Computed values

At the MACE-MPA-0 (machine-learned potential) level, AlCoIrTa in Pmmm, no. 47 (remark: doubtful: the cell is unstable against strain in DFT) shows a bulk modulus of 251 GPa.